First-principles data

When a neutral vacant Ag site (site 4 of 5) in Ag12CuIn3 intermetallic (#123) (supercell size: 32 atoms, reference: pure elements) is calculated with LDA (remark: doubtful: it includes the strain energy of another functional's geometry), the defect formation enthalpy ΔH_f is 1.25 eV.
We ran r²SCAN on a Li-on-Zn substitution (site 2 of 4) in BeZn4Se3Te2 (#44) (1/12 substitution) and found that its substitution energy is -0.22 eV.